DFT results

Compound	Symmetry	Method	Remark	Energy of formation [eV per atom]
orthorhombic Co₂Ru₂NbTi	Imm2	PBEsol	-	-0.19
monoclinic ZrTeS₂	Pm	rev-vdW-DF2	-	-1.10
rhombohedral CdPd₆	R-3	HSE06	-	-0.15
HfZr2Se6	P-3m1	LDA	doubtful: it relaxed to a cell whose proportions differ from the given one's by over 8%	-1.04
tetragonal PtAlMn₂	P4/mmm	LDA	not the ground state	-0.27
tetragonal Bi₂Pb₄O	I4/mmm	MACE-MPA-0 (machine-learned potential)	-	-0.26
Nb2MoS8	C2/m	PBEsol	-	-0.43
monoclinic Mo₁₀W	C2/m	PET-OMat-S (machine-learned potential)	-	0.00
In5AsSb4	Cmmm	HSE06	doubtful: it includes the strain energy of another functional's geometry	0.10
trigonal Ti₃HfGe₂	P-3m1	SevenNet-l3i5 (machine-learned potential)	-	-0.52
monoclinic Sn₅GeSe₆	C2/m	vdW-DF-cx	doubtful: it includes the strain energy of another functional's geometry	-0.48
monoclinic Ga₂Ti₄S	C2/m	PBEsol	-	-0.76
MoRu6Co	Cmm2	PBEsol	-	0.03
orthorhombic SnCaS₂	Imma	mBEEF	doubtful: it includes the strain energy of another functional's geometry	-1.34
Zr3Au2In	P4/mmm	r2SCAN-L	-	-0.42
monoclinic Li₂Ge₂Se₃	C2/m	LDA	-	-0.60